Computed values

monoclinic C12H8AuN5O3 in #5 (biaxially strained by +0.75% in the (001) plane) was studied in r2SCAN+D3(BJ), where its E_strain equals 0.111 meV atom⁻¹ and its mean in-plane stress (negative in compression) equals 0.286 GPa.
Within Stillinger-Weber (force field), rhombohedral CdZn4Se4Te in #160 (biaxially strained by +2% in the (0001) plane) is found to have an E_strain of 8.453 meV atom⁻¹ and a mean in-plane stress (negative in compression) of 2.647 GPa.
tetragonal BaCu2O2 in #141 (+3% (001) biaxial strain, out-of-plane dimension fixed) was studied in GGA-PBEsol, where its E_strain equals 9.518 meV atom⁻¹.
Pb3Au2Zn2P4 in P-3m1 (+1.2% shear strain between [11-20] and [0001]) was studied in PET-OMat-S (machine-learned potential), where its E_strain equals 0.257 meV atom⁻¹ and its shearing stress (τ) equals 0.307 GPa.
trigonal Hf4SnS4Se6 in #156 (uniaxial strain ε = +1% along [1-100]) was studied in rev-vdW-DF2, where its E_strain equals 0.828 meV atom⁻¹ and its uniaxial stress σ (positive in tension) equals 1.155 GPa.
orthorhombic Rh5Cu2 in #71 (uniaxial strain ε = +2.4% along [001]) was studied in r²SCAN, where its E_strain equals 5.684 meV atom⁻¹ and its uniaxial stress σ (positive in tension) equals 5.661 GPa.
rhombohedral potassium niobate (shear strain of +2.25% between the [11-20] and [1-100] directions) was studied in optPBE-vdW, where its E_strain equals 1.435 meV atom⁻¹ and its shearing stress (τ) equals 1.564 GPa.
trigonal CdZn7O8 in #156 (+2% (11-20) biaxial strain, out-of-plane dimension fixed) was studied in GGA-PBEsol (remark: doubtful: two programs disagree under PBEsol), where its E_strain equals 8.714 meV atom⁻¹.
Within MACE-MPA-0 (machine-learned potential), orthorhombic AgZn5 in #65 (uniaxial strain ε = -2.25% along [010]) is found to have an E_strain of 1.379 meV atom⁻¹ and a uniaxial stress σ (positive in tension) of -1.234 GPa.
trigonal Sn7Ge7Si2 in #156 (biaxially strained by -1% in the (10-10) plane) was studied in PET-MAD-S 1.6 (machine-learned potential), where its E_strain equals 1.663 meV atom⁻¹ and its mean in-plane stress (negative in compression) equals -1.016 GPa.
Within PET-OMat-S (machine-learned potential), rhombohedral Sc2FeVO6 in #146 (biaxially strained by -1.6% in the (0001) plane) is found to have an E_strain of 6.361 meV atom⁻¹ and a mean in-plane stress (negative in compression) of -5.567 GPa.
tetragonal GaIn4As2Sb3 in #119 (uniaxial strain ε = +3% along [100]) was studied in r²SCAN, where its E_strain equals 5.526 meV atom⁻¹ and its uniaxial stress σ (positive in tension) equals 1.911 GPa.
Within TPSS, indium antimonide (biaxially strained by -1.6% in the (110) plane) is found to have an E_strain of 5.105 meV atom⁻¹ and a mean in-plane stress (negative in compression) of -1.245 GPa.
elpasolite Cs2NaYBr6 in Fm-3m (+0.8% biaxial strain in the (001) plane) was studied in rSCAN, where its E_strain equals 0.490 meV atom⁻¹ and its mean in-plane stress (negative in compression) equals 0.319 GPa.
Within r²SCAN, rhombohedral AuSbO2 in #166 (biaxially strained by -3% in the (0001) plane) is found to have an E_strain of 10.99 meV atom⁻¹ and a mean in-plane stress (negative in compression) of -3.245 GPa.
Within r²SCAN, tetragonal TiIr in #123 (uniaxial strain ε = -2.4% along [001]) (remark: doubtful) is found to have an E_strain of 6.463 meV atom⁻¹.